Simulation summary

Compound & Case & Method & Remark & EB(Hf 4f7/2) − EB(substrate Hf 4f7/2) [eV] \\
\hline
hydroxyl-covered m-HfO2(-111) with terminal OH at 2.3/nm², bridging OH at 2.3/nm² and H2O at 2.3/nm² & surface Hf atom (bonded to 6 O, and to O of the adsorbate; 1.9 Å below the adsorbate-free surface's top heavy atom) beside reacted acetic acid (split into C2H3O2 (on Hf) and H (on O)), coverage 0.76 × 10¹⁴ cm⁻² & HSE06 ΔSCF on r2SCAN+rVV10 geometries & its lab check passed, but had no case like this; other products may be lower; less sure for a transition metal in a compound & 0.20 \\